Computed values

| Formula | Symmetry | Theory | Hole effective mass along a [m_0] |
|---|---|---|---|
| K3Zn(NO3)Cl4 | Pnma | r2SCAN meta-GGA | 2.4 |